{"formula": "InNa3F6", "sg": "Fm-3m, #225", "xc": "DFT (PBEsol)", "remark": "doubtful", "hole mass (harmonic mean over directions) [m_e]": 2.864}
{"formula": "kyawthuite (BiSbO4)", "xc": "PBEsol+D3(BJ)", "remark": "doubtful", "hole mass (harmonic mean over directions) [m_e]": 2.093}